DFT results

Within r2SCAN+rVV10, the band of the C-C stretch of CH2 bonded to two C (mixed with the bend of CH bonded to two C and Ir; 2 modes per cell) at the reacting site after the step O-H* + Ir(MeCp)(chd) → O-Ir(chd)* + MeCpH (chd = 1,3-cyclohexadiene) on low-cristobalite SiO2(101) (single-silanol coverage: 4.9 nm⁻²) (supercell cross-section 1.6 nm²) (remark: not checked against measurements; the product may have lower forms) is found to have an infrared intensity per cell for polarization perpendicular to the surface of 12 km/mol.